DFT results

[r2SCAN+rVV10] α-cristobalite SiO2(101) slab bearing 4.9 single silanols (≡Si-OH) per square nanometer of surface, band of the symmetric C-H stretch of CH3 bonded to Hf (one mode per cell) at the reacting site after the step O-H* + Hf(MeCp)2Me(OMe) → O-Hf(MeCp)Me(OMe)* + MeCpH, simulation cell of 1.6 nm² (remark: such values missed their lab check in r2SCAN+rVV10; the product may have lower forms): harmonic wavenumber = 2987 cm-1, anharmonic wavenumber (Morse estimate) = 2858 cm-1, harmonic wavenumber with D in place of H = 2143 cm-1
[r2SCAN on HSE06 geometries] monoclinic hafnium oxide (P2_1/c), magnesium–silicon complex (Mg(Hf)–Si(Hf)), charge -1, spin 1/2, about C1 symmetry, nucleus: Mg with 6 O at 2.06 to 2.30 Å, part of the defect, 3.1 Å from the atom with the most spin (remark: this charge is never the stable one; the isotropic part lacks core polarization): isotropic ²⁵Mg hyperfine coupling a = 0.10 MHz, axial ²⁵Mg hyperfine coupling b (A∥ = a + 2b) = -0.12 MHz